Calculated properties

With rev-vdW-DF2, we obtain for the dissociation step *Al(CH3)2Cl2 → *Al(CH3)Cl2 + *CH3 on the Al-terminated (001) facet of theta-phase CuAl2 a Al-C distance in the transition state (breaking bond) of 2.59 Å, a magnitude of the transition state's imaginary frequency (rigid slab) of 15 cm-1, a net Bader charge on the adsorbate in the transition state of -1.48 e and a zero-point correction to the forward barrier of 0.00 eV. Calculations on AlEt3 adsorbed on fluorinated monoclinic ZrO2(-111), with 18.0 F per nm² (adsorbed as the whole molecule, 0.75 per square nanometre) with r2SCAN+rVV10 (remark: partly dissociated, with a bond stretched by over 18%; the surface is metastable, as it has a lower form; a bond of the surface opens) yield a deformation energy of the surface of 1.96 eV, a deformation energy of the adsorbate of 2.92 eV, an interaction energy of the deformed adsorbate and surface of -6.16 eV and a nonlocal dispersion term of the adsorption energy of -0.65 eV. With harmonic transition-state theory on optB88-vdW//rev-vdW-DF2, we obtain for CH3CHCH_ad → CH3CCH_ad + H_ad on IrSi (011) (Si-terminated, axes b < a < c) (remark: the same calculation in rev-vdW-DF2 missed its lab check on barriers) a log10 of the forward rate constant in s⁻¹ (200 °C) of 3.2, a log10 of the forward rate constant in s⁻¹ (300 °C) of 4.9, a log10 of the forward rate constant in s⁻¹ (400 °C) of 6.2 and a log10 of the backward rate constant in s⁻¹ (300 °C, per site at unit coverages) of 5.4. With r2SCAN-D4/SMD//B3LYP-D4 with 12 explicit outer waters, we obtain for the aqueous equilibrium [Ca(H2O)8]²⁺ + C2H4NO2⁻ ⇌ [Ca(C2H4NO2)(H2O)5]⁺ + 3 H2O (ligand, in any protonation state: glycinate) (remark: the same calculation in ωB97M-V/SMD missed its lab check; the method's mean absolute error on like measurements is 1.9 log units) a log10 of the binding constant at 25 °C of 1.2. Calculations on a Fe interstitial defect (Fe_i) in diamond cubic Si in Fd-3m (charge +1, spin 3/2, about C3v symmetry, nucleus: Si with 4 Si at 2.35 to 2.42 Å and 1 Fe at 2.43 Å, 2.43 Å from the atom with the most spin, mean of 3 alike) with DD-PBE0 on HSE06 geometries yield a net spin on the atom (in its Voronoi cell) of 0.053 electrons. Calculations on a free-standing (110) film of 6 cation layers cut from tetragonal (P42/nmc) Hf0.5Zr0.5O2 (indexed on a 3.6 × 3.6 × 5.2 Å cell, Hf and Zr in alternate planes, 1×2 cell, bare, held to its symmetry) with r2SCAN on r2SCAN+rVV10 geometries (remark: not checked against measurements; keeps its phase only while its symmetry is held) yield a surface energy (mean of both faces) of 1.8 J/m2, an energy relative to the bulk monoclinic (P21/c) phase of 615.2 meV per cation and a magnitude of the difference between its faces' vacuum levels of 0.00 eV. Calculations on an O atom (bonded to 3 In; 3.28 Å from the defect) at interstitial H (charge -1; as a hydroxyl; nearest metals Zn at 2.4 Å, Zn at 2.4 Å, Zn at 2.5 Å, Zn at 2.5 Å and Ga at 2.6 Å) in low-density amorphous InGaZnO4 (4.75 g/cm³) with DFT-r2SCAN (remark: such values missed their lab check; a learned potential made the glass; it may ionize in a larger cell; metals trap two of the electrons, and in HSE06 such forms are almost never as stable as charge +1) yield a quadrupole coupling C_Q of ¹⁷O of 3.99 MHz and a field-gradient asymmetry η of 0.50. Calculations on Al(N(CH3)2)(CH3)2 adsorbed on Mo(111) with detailed balance with unit sticking on optB88-vdW//rev-vdW-DF2 (remark: the same calculation in rev-vdW-DF2 missed its lab check on binding energies) yield a log10 of the desorption rate constant in s⁻¹ (200 °C) of -16.7, a log10 of the desorption rate constant in s⁻¹ (300 °C) of -10.4 and a log10 of the desorption rate constant in s⁻¹ (400 °C) of -6.0. With transition-state theory on rev-vdW-DF2//r2SCAN+rVV10, we obtain for the reaction PH3 → PH2* + H* on OH-terminated amorphous HfO2 (6.7 OH nm⁻²) (1.19 nm² periodic slab, gas held at 10 Pa) (remark: this method missed its lab check on sticking probabilities; a lower path may exist; one patch of a glass that a learned potential made; other bonds change too; with estimated vibrations) a log10 of the rate constant of the reaction from the adsorbed state in s⁻¹ (250 °C) of -6.3. Calculations on a polar Pca2_1 ZrO2(001) slab between the B faces of two ZrB2(0001) electrodes shorted together (film thickness 8 cation planes, AlB2-type ZrB2 electrodes strained to the film, sharp interfaces, single domain, cubic fluorite reference for P, plane index increasing in the direction of P) with r2SCAN+rVV10 (remark: not checked against measurements) yield a mean cation Bader charge in cation plane 7 of 2.67 e and a mean cation Bader charge in cation plane 8 of 2.46 e. Calculations on a regular In-O bond near the interface of amorphous Al2O3 on amorphous In3GaZn2O8 (3.3 Å into the amorphous In3GaZn2O8 from interface 2, total charge 0, reaction: In-O + H2 → In-H + H-O) with DFT-HSE06 (remark: one path at one site in one model; the bonds that change differ from those named; an end point may not be fully relaxed; the path dips below its end; not checked against measurements) yield a reaction energy (final less initial state) of -0.01 eV. Calculations on a shorted capacitor of polar (Pca21) Hf0.5Zr0.5O2 (111) between Rh(111) electrodes (6 cation planes thick, ordered alloy, fcc Rh strained to fit the film, abrupt single-domain model, polarization counted from cubic fluorite, polarized from bottom to top, with one O vacancy in the outermost layer at the top interface, one per 45 Å², neutral cell) with RPBE on r2SCAN+rVV10 geometries (remark: not checked against measurements) yield a vacancy formation energy (relative to O2 at 0 K, uncorrected) of 2.89 eV. Calculations on the reaction MeSO3H → CH3O3S* + H* (by C-H scission; MeSO3H = methanesulfonic acid) on bare W(110) slab (surface cell area 1.13 nm²) with RPBE//r2SCAN+rVV10 (remark: not checked against measurements) yield a reaction energy (from the separated reactants to the adsorbed products, with the surface annealed) of -0.60 eV. With rev-vdW-DF2, we obtain for cyclo[C(CHCH3)CHCHCHCH] adsorbed on Si-terminated CoSi2(111) precovered with 16.1 Si per nm² (supercell area of 1.49 nm²) (remark: this method missed its lab check on clean surfaces; the clean surface's cell may differ in width) a change in adsorption energy from the clean surface (positive if weaker) of -0.36 eV. With LAK, we obtain for hexagonal Mg2Ni in P6222 (r2SCAN structure) a ballistic conductance per area (across the (0001) plane) of 0.576 ×10¹⁵ S/m², a ballistic conductance per area (across the (10-10) plane) of 0.455 ×10¹⁵ S/m², a ballistic conductance per area (across the (11-20) plane) of 0.461 ×10¹⁵ S/m² and a ballistic conductance per area (across the (10-11) plane) of 0.469 ×10¹⁵ S/m². Calculations on a metal-ferroelectric-metal stack of (001)-oriented P4mm PbTiO3 and Pt(001) electrodes at zero bias (9 cation planes thick, ending in PbO, fcc Pt strained to fit the film, abrupt single-domain model) with TASK on r2SCAN+rVV10 geometries (remark: not checked against measurements; the film is so thin that its interfaces distort its middle) yield an out-of-plane electric field in the film (negative if it opposes the polarization) of -2.1 MV/cm. With r2SCAN+rVV10 on r2SCAN geometries, we obtain for interstitial Cu in amorphous Zn2SiO4 (charge state +1, averaged over cells) (remark: not checked against measurements; a learned potential made the glass) a barrier to migrate 10 Å from its lowest site of 1.42 eV. Calculations on the WO⁻ + Cl dissociation channel of isolated WOCl⁻ with ωB97M-V//ωB97X-D3(BJ) (remark: not checked against measurements; a ground state's spin is unsure) yield a dissociation energy at 0 K of 5.41 eV. With r2SCAN-D4//ωB97X-D3(BJ), we obtain for electron-impact ion-pair formation from gas-phase P(O)H giving PO⁺ and H⁻ (remark: not checked against measurements) a thermochemical threshold energy at 0 K of 10.62 eV. Calculations on an N vacancy near the interface of a Si3N4 layer on the polar faces of Al0.25Ga0.75N (3.4 Å into the amorphous Si3N4 from interface 1, the metal face, (0001), of Al0.25Ga0.75N against Si3N4, at a site bonded to 3 Si) with DFT-HSE06 (remark: one site in one model; this method missed its lab check) yield an isotropic Si-29 hyperfine coupling of the atom with the most spin (charge state 0) of -851.5 MHz. Calculations on the ligand transfer F* + HCl → Cl* + HF, which hands Cl to a top Hf atom (originally bonded to 6 F) on amorphous HfF4 (a-HfF4) (1.39 nm² supercell) with r2SCAN+rVV10 (remark: one site of one small amorphous model) yield a Cl-Hf distance at the transition state (a bond that the reaction forms) of 2.63 Å, a H-F distance at the transition state (a bond that the reaction forms) of 1.34 Å, a H-Cl distance at the transition state (a bond that the reaction breaks) of 1.42 Å, a F-Hf distance at the transition state (a bond that the reaction breaks) of 2.02 Å and a lower bound on the transition state's imaginary frequency of 314 cm-1. Calculations on the gas-phase dissociative ionization e⁻ + SiH2(OiPr) → SiH2⁺ + OiPr + 2 e⁻ with ωB97M-V//ωB97X-D3(BJ) (remark: not checked against measurements) yield a thermochemical threshold energy at 0 K of 12.68 eV. With HISS, we obtain for N on Si's site in beta-Si3N4 in P63/m (net spin 0 μB at charge -3 and 1 μB at charge -4, in a metastable form at charge -3) (remark: one charge is never the lowest (negative U); the same atoms are lower as another defect; an unsure charge correction) a mass-weighted displacement ΔQ between the charge states (-3/-4) of 4.09 amu^½ Å and a largest displacement of an atom between the charge states (-3/-4) of 0.70 Å. Calculations on the perovskite phase of SrSnO3 ((111)-oriented film under +2% biaxial strain, space group P21/c, pseudocubic setting with a ≤ b ≤ c) with r2SCAN+rVV10 (remark: this method missed its lab check; r2SCAN+rVV10 missed a lab check of how strain shifts anatase's soft mode) yield a soft-mode frequency along a of 143 cm-1, a soft-mode frequency along b of 143 cm-1, a soft-mode frequency along c of 138 cm-1, a soft-mode share of the ionic permittivity along a of 0.15, a soft-mode share of the ionic permittivity along b of 0.15 and a soft-mode share of the ionic permittivity along c of 0.27.